Calculated properties

According to DFT (r2SCAN), carbon at the nitrogen position (C_{N}) in β-trisilicon tetranitride (charge -1, on the N site with 3 Si at 1.73 to 1.74 Å, atom: Si with 1 C at 1.74 Å and 3 N at 1.76 Å, 1.7 Å from the defect) has a Si Bader charge q (ground state) of 3.02 e and a Δq_Bader(Si) relative to the pristine bulk of -0.06 e.

According to HSE06 (relaxed in HSE06), F at an interstitial site in amorphous In-Ga-Zn oxide (In:Ga:Zn = 2:3:1 at. ratio) (at a site where it rests at charge -1 as a fluoride ion, with F bonded to Ga at 1.90 Å, In at 2.32 Å, In at 2.39 Å, Fermi level at the conduction band minimum, against ½F2) (remark: a learned potential made the glass; not checked against measurements; one site in one model; the glass itself moved as HSE06 relaxed it) has an energy required to form the defect in charge state -1 of -2.74 eV.

According to HISS, an undercoordinated Si atom with two Si neighbours and one O neighbour near the interface of an Al-doped HfO₂/SiO₂ stack on Si(001) (0.5 Å into the Si from interface 4, the lower (001) face of Si against SiO2) (remark: one site in one model; the same calculation in HSE06 failed its lab check) has an effective electron correlation energy, U_eff, of the defect in charge state 0 of 1.10 eV.

According to PBEsol + Boltzmann transport with electron-phonon scattering, LiMgPdSb (F-43m) (remark: the same calculation in r2SCAN missed its lab check; the lattice has imaginary phonons at 295 K in one or more functionals) has a phonon contribution to the electrical resistivity at 295 K of 46.3 μΩ cm and a carrier mean free path of the electrons at 295 K, as the ρλ product over the electron-phonon resistivity of 9.22 nm.

According to PBEsol on rescaled r2SCAN geometries, a free-standing 2.95 nm thick (110) film of RuAl (Pm-3m) (14 atomic layers, with 7.9 N atoms/nm² adsorbed in an ordered layer on the top face, 300 K, current along [1-10]) (remark: not checked against measurements; functionals differ widely on its moments) has a Sharvin conductance per width GSh/W at a Fermi-level offset of -0.2 eV of 32.4 G₀/nm, a Sharvin conductance per width GSh/W at a Fermi-level offset of -0.1 eV of 30.9 G₀/nm, a Sharvin conductance per width GSh/W at a Fermi-level offset of +0.1 eV of 27.0 G₀/nm and a Sharvin conductance per width GSh/W at a Fermi-level offset of +0.2 eV of 23.9 G₀/nm.

At the RPBE on rescaled r2SCAN geometries level, interstitial H in Ti (P63/mmc) (under 1 bar of H2, if no compound forms) (remark: beyond the dilute limit, so only a formal value) shows a log₁₀ solubility of H (H/host atomic ratio) at 100 °C of 0.6, a log₁₀ solubility of H (H/host atomic ratio) at 400 °C of -1.1 and a log₁₀ solubility of H (H/host atomic ratio) at 800 °C of -1.9.

According to rev-vdW-DF2, NiF3 (R-3) (remark: not checked against measurements; open d shells are described poorly without a U) has a Gibbs free energy of formation at 200 °C from solid Ni and F₂ gas at 1 bar (harmonic approximation) of -1.348 eV per atom, a Gibbs free energy of formation at 300 °C from solid Ni and F₂ gas at 1 bar (harmonic approximation) of -1.285 eV per atom and a Gibbs free energy of formation at 400 °C from solid Ni and F₂ gas at 1 bar (harmonic approximation) of -1.224 eV per atom.

At the DFT (r2SCAN) level, a Ga atom (bonded to 4 O; 2.83 Å from the defect) at interstitial H (charge -1; as H on metal; nearest metals Ga at 1.7 Å, Ga at 1.7 Å, Ga at 2.8 Å, Ga at 3.1 Å and Zn at 3.3 Å) in amorphous In-Ga-Zn oxide (In:Ga:Zn = 2:1:1) (remark: not checked against measurements; a learned potential made the glass; usually not the lowest form at this charge; without the cell's charged background, about 0.2 eV higher per unit of positive charge; with the core hole its sign may differ) shows an initial-state contribution to the Ga 1s binding energy shift from the average over Ga atoms in the defect-free film of 0.24 eV and an initial-state ΔBE(Ga 1s) vs. the same atom without the defect of 0.13 eV.